Calculated properties

At the DD-PBE0 on HSE06 geometries level, W on the Hf site next to La on the Hf site (W_Hf–La_Hf) in monoclinic HfO2 (charge state -1, total spin 1, approximate point group C1) shows a sum of Hf atomic spin populations of 0.07 electrons, a sum of La atomic spin populations of 0.00 electrons, a sum of O atomic spin populations of 0.45 electrons and a sum of W atomic spin populations of 1.48 electrons.